DFT results

CoMgP4W2 (Pnnm) was studied in r2SCAN+rVV10, where its ΔH_f equals -0.42 eV per atom.
Within r2SCAN+U, La2MnO6Sr (P63/mmc) is found to have a ΔH_f of -2.90 eV per atom.
BiCu (P3) was studied in LDA, where its ΔH_f equals 0.10 eV per atom.
Pb3S (P4/nmm) was studied in r2SCAN+rVV10, where its ΔH_f equals -0.31 eV per atom.